PBEsol run on MoN (space group P6_3/mmc), Pt-on-Mo substitution (site 2 of 2), 1-in-16 replacement finished: D(E) averaged from about 0.4 eV below to about 0.4 eV above EF = 0.429 states/eV per atom
HSE06 run on Sr5Ag2In (space group Fmmm), neutral vacancy on the Sr sublattice (4-fold site), 32-atom supercell finished: D(E) averaged from about 0.4 eV below to about 0.4 eV above EF = 0.603 states/eV per atom
HSE06 run on ScZr3Sn2 (space group P-4m2), neutral C interstitial, 24-atom supercell finished: D(E) averaged from about 0.4 eV below to about 0.4 eV above EF = 0.543 states/eV per atom
HSE06 run on La8As5S3 (space group R-3m), neutral vacancy on the As sublattice (site 2 of 3), 32-atom supercell finished: D(E) averaged from about 0.4 eV below to about 0.4 eV above EF = 0.344 states/eV per atom
PBEsol run on SrYO (space group P-1), neutral vacancy on the Sr sublattice (12-fold site), 36-atom supercell finished: D(E) averaged from about 0.4 eV below to about 0.4 eV above EF = 0.798 states/eV per atom
MS-PBEl run on Hf2CoCu (space group P4/mmm) (remark: doubtful: the cells may be in different spin or electronic states, so their differences needn't come from the stated change) finished: D(E) averaged from about 0.4 eV below to about 0.4 eV above EF = 0.735 states/eV per atom
PBEsol run on Sc2Co3Sn2 (space group Cm) finished: D(E) averaged from about 0.4 eV below to about 0.4 eV above EF = 0.820 states/eV per atom
rVV10 run on NbSnS2Se2 (space group P-3m1), neutral vacancy on the Se sublattice, 24-atom supercell finished: D(E) averaged from about 0.4 eV below to about 0.4 eV above EF = 0.317 states/eV per atom
r²SCAN run on Ta4WMo5 (space group P4/mmm), neutral vacancy on the Mo sublattice (site 1 of 3), 40-atom supercell finished: D(E) averaged from about 0.4 eV below to about 0.4 eV above EF = 0.640 states/eV per atom
HSEsol run on TaMo3Se8 (space group Pmm2) finished: D(E) averaged from about 0.4 eV below to about 0.4 eV above EF = 0.227 states/eV per atom
r²SCAN run on RuAgO4 (space group C2/c), neutral vacancy on the O sublattice (site 2 of 2), 24-atom supercell finished: D(E) averaged from about 0.4 eV below to about 0.4 eV above EF = 0.526 states/eV per atom
LDA run on Ta7Nb7V7C12P2 (space group P1), middle pair finished: D(E) averaged from about 0.4 eV below to about 0.4 eV above EF = 0.539 states/eV per atom
r2SCAN+rVV10 run on Ta2NbWSe8 (space group Pmm2), Bi-on-Se substitution (next to 1 Ta and 2 W), 1-in-16 replacement finished: D(E) averaged from about 0.4 eV below to about 0.4 eV above EF = 0.541 states/eV per atom
SG4 run on Mg5Pd2Cu (space group Pbam), Ca substituting for Mg (13-fold site), 1 in 20 finished: D(E) averaged from about 0.4 eV below to about 0.4 eV above EF = 0.351 states/eV per atom
LDA run on Hf2RuZn (space group P4/mmm), neutral vacancy on the Hf sublattice, 32-atom supercell finished: D(E) averaged from about 0.4 eV below to about 0.4 eV above EF = 0.532 states/eV per atom
PBEsol run on MnPdNiGa (space group I-4m2) finished: D(E) averaged from about 0.4 eV below to about 0.4 eV above EF = 0.461 states/eV per atom, spin polarization near the Fermi level = -12.19 %, maximum site-projected spin moment = 3.500 μB